Simulation summary

crystal & system & theory & remark & reaction energy for dissociation of the molecule into two hydroxyls [eV] \\
\hline
single absorbed water molecule (intact H₂O or 2 OH) in bulk amorphous In-Ga oxide, In:Ga = 2:1 & mean over sites beside voids & r2SCAN & a learned potential made the glass; not checked against measurements, and a related check on crystals missed & -0.58 \\
single absorbed water molecule (intact H₂O or 2 OH) in bulk amorphous Ga-Zn oxide, Ga:Zn = 1:2 & at a site beside a void where it rests at charge 0 as two hydroxyls, with O bonded to Ga at 1.90 Å, Zn at 2.03 Å, Zn at 2.44 Å, and O bonded to Zn at 1.99 Å, Zn at 2.05 Å, Zn at 2.36 Å & HISS & a learned potential made the glass; not checked against measurements, and a related check on crystals missed; one site in one model & -0.51 \\